When B3P2N (Cmcm, no. 63) is calculated with vdW-DF (remark: doubtful: it includes the strain energy of another functional's geometry), the ΔE_mix vs. P63/mmc BN and P63/mmc BP is 133.9 meV per atom.